| crystal | space group | case | method | NQCC of ¹¹⁵In [MHz] | N↑ − N↓ in the atom's Voronoi cell [electrons] |
|---|---|---|---|---|---|
| bixbyite indium oxide | - | chromium dopant on an indium site, charge +1, spin 1, on the In site with 6 O at a mean 2.19 Å, about C2 symmetry, nucleus: In with 6 O at 2.12 to 2.32 Å, 3.37 Å from the atom with the most spin, mean of 2 alike | r2SCAN on HSE06 geometries | -95.4 | 0.004 |
| IGZO (InGaZnO4) | P2/m | pair made of a vacancy on the indium sublattice and a gallium-on-zinc antisite defect, Ga and Zn ordered in rows, charge -1, spin 1/2, on the In site with 6 O at a mean 2.19 Å, about Cs symmetry, nucleus: In with 6 O at 2.15 to 2.21 Å, 3.83 Å from the atom with the most spin | PBEsol on HSE06 geometries | 143 | 0.000 |